Computed values

At the AM05 level, Li2NbBiO6 (R-3, no. 148) (remark: doubtful: it includes the strain energy of another functional's geometry) shows an energy of formation of -1.8 eV per atom. According to DFT-LDA, Zr3N4 (Fd-3m, no. 227) (remark: doubtful: it includes the strain energy of another functional's geometry) has an energy of formation of -1.9 eV per atom. According to MACE-MPA-0+D3(BJ) (machine-learned potential), MgZnSnO4 (Pmc21, no. 26) has an energy of formation of -2.1 eV per atom. At the GGA-PBE level, Pt3CuAl4 (R3, no. 146) shows an energy of formation of -0.9 eV per atom.